Simulation summary

## AlN(0001) with 0.75 ML NH2 and 0.25 ML NH3 together capping every top Al atom, surface N atom (bonded to 3 H and Al; donating 3 H bonds to N; level with the surface's top heavy atom; one of 3 alike)
HSE06 ΔSCF on r2SCAN+rVV10 geometries results
remark: its lab check passed, but had no case like this; the slab has an unscreened polarization field
core-level N 1s binding energy (from the vacuum level, calibrated to one measured line): 403.43 eV

## (0001) surface of β-Si3N4 with NH2 and NH coverages of 6.0 and 6.0 nm⁻², N atom (in Cl4H5HfN3Ta; bonded to 2 H and Hf; accepting an H bond from N) of the adsorbed product of the step Hf-N-H* + TaCl5 → Hf-N-TaCl4* + HCl (earlier: HfCl4 binds at N-H and loses Cl as HCl, then NH3 replaces the grafted group's Cl with NH2, releasing HCl (three times)), at a coverage of 0.67/nm²
HSE06 ΔSCF on r2SCAN+rVV10 geometries results
remark: its lab check passed, but had no case like this; the product may have lower forms
core-level N 1s binding energy (from the vacuum level of the adsorbate-free surface, calibrated to one measured line): 400.99 eV
core-level N 1s binding-energy shift (relative to the substrate's own line): 0.55 eV

## clean C54-TiSi2(001), N atom (bonded to 3 C, and to Ti of the surface) of intact adsorbed NMe3, at a coverage of 0.64/nm²
PBEsol ΔSCF on r2SCAN+rVV10 geometries results
remark: its lab check passed, but had no case like this; the thin slab distorts; the surface is metastable, as it has a lower form
core-level N 1s binding energy (from the Fermi level, calibrated to one measured line): 400.82 eV

## pristine Ru(0001), N atom (bonded to O, and to 3 Ru of the surface) of intact adsorbed NO, at a coverage of 0.99/nm²
PBEsol ΔSCF on r2SCAN+rVV10 geometries results
core-level N 1s binding energy (from the Fermi level, calibrated to one measured line): 400.03 eV

## clean surface of InGaZnO4 in the amorphous phase, N atom (in C6H16NSi; bonded to 2 C and Si, and to Ga of the surface) of reacted SiH3(NiPr2) (split into C6H16NSi (on Ga and O) and H (on Zn)), at a coverage of 0.86/nm²
PBEsol ΔSCF on r2SCAN+rVV10 geometries results
remark: its lab check passed, but had no case like this; one small patch, and a learned potential made the glass; other products may be lower
core-level N 1s binding energy (from the vacuum level of the adsorbate-free surface, calibrated to one measured line): 405.72 eV

## gaseous triethylamine (NEt3), N atom (bonded to 3 C), molecule in isolation
r2SCAN ΔSCF on r2SCAN+rVV10 geometries results
core-level N 1s binding energy (from the vacuum level, calibrated to one measured line): 404.17 eV
core-level N 1s binding-energy shift (relative to N bonded to 3 H in gaseous NH3): -1.35 eV
initial-state part of the N 1s shift (relative to N bonded to 3 H in gaseous NH3): 0.27 eV
final-state (screening) part of the N 1s shift (relative to N bonded to 3 H in gaseous NH3): -1.62 eV

## amorphous HfO2 between TiN(001) electrodes with 5.2 more O per nm², N atom (bonded to 1 C at 1.37 Å, 2 Ti at 2.00 to 2.14 Å and 1 Hf at 2.44 Å; bonded to the added C; 1.2 Å outside the electrode's outer plane) at C on O's site (in the electrode's outer plane) in a stack
PBEsol ΔSCF on r2SCAN geometries results
remark: atoms' shifts narrowly missed their lab check; one small model of the interface; the stack has a lower, rebuilt form; includes a wider rearrangement of the stack; atoms move off their sites
core-level N 1s binding energy (from the Fermi level, calibrated to one measured line): 397.08 eV
core-level N 1s binding-energy shift (relative to the mean line inside the electrode without the defect): -0.42 eV
initial-state part of the N 1s shift (relative to the mean line inside the electrode without the defect): -0.42 eV
final-state (screening) part of the N 1s shift (relative to the mean line inside the electrode without the defect): 0.00 eV

## GaN(0001) with 3/4 ML of F (1 ML = one per top-layer Ga atom), surface N atom (bonded to 4 Ga; 2.3 Å below the surface's top heavy atom; one of 7 alike)
HSE06 ΔSCF on r2SCAN+rVV10 geometries results
remark: its lab check passed, but had no case like this; the slab has an unscreened polarization field
core-level N 1s binding energy (from the vacuum level, calibrated to one measured line): 404.35 eV

## bare alpha-Al2O3 (0001), N atom (bonded to 3 Si, and to Al of the surface) of intact adsorbed trisilylamine, at a coverage of 0.73/nm²
PBEsol ΔSCF on r2SCAN+rVV10 geometries results
remark: its lab check passed, but had no case like this; at best metastable, as a reacted form is lower
core-level N 1s binding energy (from the vacuum level of the adsorbate-free surface, calibrated to one measured line): 403.25 eV

## OH-terminated α-cristobalite SiO2(101) bearing 4.9 single Si–OH groups per square nanometer, N atom (in C12H33N4Ti; bonded to 2 C and Ti; N-C 1.45 to 1.46 Å, N-Ti 1.98 Å) of reacted Ti(NEtMe)4 (turned into C12H33N4Ti (with H from the slab, on O)), at a coverage of 0.61/nm²
PBEsol ΔSCF on r2SCAN+rVV10 geometries results
remark: its lab check passed, but had no case like this; other products may be lower
core-level N 1s binding energy (from the vacuum level of the adsorbate-free surface, calibrated to one measured line): 402.82 eV

## TiN(111) with a complete O monolayer at the would-be N positions and 1/3 ML of H bound to O, N atom (in C7H18NSi, which has no bond to the surface; bonded to H, 2 C and Si; donating an H bond to O) of reacted trimethyl(pyrrolidino)silane (turned into C7H18NSi (with H from the slab, with no bond to the surface)), at a coverage of 1.08/nm²
PBEsol ΔSCF on r2SCAN+rVV10 geometries results
remark: its lab check passed, but had no case like this; an idealized termination; other products may be lower; the hole is probably overscreened in this small cell; a charge-transfer final state, so the main line may lie higher
core-level N 1s binding energy (from the Fermi level, calibrated to one measured line): 401.82 eV
core-level N 1s binding-energy shift (relative to the substrate's own line): 4.39 eV

## (2×2)-O_fcc/Ir(111) at θ_O = 0.25, N atom (in C10H28N5Ta; bonded to H, 2 C and Ta) of reacted Ta(NMe2)5 (split into C10H28N5Ta (on Ir and O) and 2 × H (on Ir)), at a coverage of 0.98/nm²
r2SCAN ΔSCF on r2SCAN+rVV10 geometries results
remark: its lab check passed, but had no case like this; other products may be lower
core-level N 1s binding energy (from the Fermi level, calibrated to one measured line): 399.39 eV

## clean NiSi(010) slab (Miller indices referred to the Pnma cell with b shortest), N atom (bonded to 2 C and Si, and to Si of the surface) of intact adsorbed SiMe3(NMe2), at a coverage of 0.89/nm²
r2SCAN ΔSCF on r2SCAN+rVV10 geometries results
remark: its lab check passed, but had no case like this; the thin slab distorts; the surface is metastable, as it has a lower form
core-level N 1s binding energy (from the Fermi level, calibrated to one measured line): 400.31 eV

## Si(100)-p(2×2) (clean, buckled dimers), N atom (in C9H24HfN3; bonded to 2 C and Hf, and to Si of the surface) of the adsorbed product of the step Hf(NEtMe)4 → Hf(NEtMe)3* + NEtMe*, at a coverage of 0.85/nm²
PBEsol ΔSCF on r2SCAN+rVV10 geometries results
remark: its lab check passed, but had no case like this; the product may have lower forms
core-level N 1s binding energy (from the vacuum level of the adsorbate-free surface, calibrated to one measured line): 404.45 eV

## amorphous Si2N2O with 1.7 NH2, 3.4 OH and 3.4 NH per nm², surface N atom (bonded to H and 2 Si; 1.9 Å below the surface's top heavy atom; one of 3 alike)
HSE06 ΔSCF on r2SCAN+rVV10 geometries results
remark: its lab check passed, but had no case like this; one small patch, and a learned potential made the glass; the surface is metastable, as it has a lower form
core-level N 1s binding energy (from the vacuum level, calibrated to one measured line): 402.57 eV
core-level N 1s binding-energy shift (relative to the substrate's own line): 0.31 eV

## pristine RuAl (110) facet, N atom (bonded to 2 C and Ta, and to Ru of the surface; one of 2 alike) of intact adsorbed Ta(NMe2)5, at a coverage of 1.00/nm²
PBEsol ΔSCF on r2SCAN+rVV10 geometries results
remark: its lab check passed, but had no case like this; at best metastable, as a reacted form is lower
core-level N 1s binding energy (from the Fermi level, calibrated to one measured line): 398.71 eV